| Compound | Space group | Functional | net magnetization [Bohr magnetons per atom] |
|---|---|---|---|
| NbNiPt14 | P4/mmm | r2SCAN | 0.0 |
| FeAmI6 | C2/m | r²SCAN+U+rVV10 | 0.1 |
| Na3LaNp2Te6 | C2/m | r²SCAN+rVV10 | 0.7 |
| Na3YbAt6 | C2 | r²SCAN+rVV10 | 0.0 |
| La5Zn2Al | I4/mcm | r2SCAN | 0.0 |
| RuO2 | Pbcn | r2SCAN | 0.0 |
| SrCe3V4O16 | P-4m2 | r²SCAN+U | 0.1 |
| RbBaCrH6 | F-43m | r2SCAN | 0.0 |
| HfCoIrAl | F-43m | r2SCAN | 0.0 |
| RbCrSe2 | R-3m | r²SCAN+rVV10 | 0.8 |
| V4CoIr3 | I4/mmm | r2SCAN | 0.0 |
| PuGa4 | Imma | r2SCAN | 0.0 |